First-principles data

## Pd5Ni (P-62m)
GGA-PBEsol results
a-axis lattice constant: 4.674 Å
lattice parameter c: 4.454 Å
volumetric mass density: 11.64 g cm⁻³
mean nearest-neighbor separation: 2.675 Å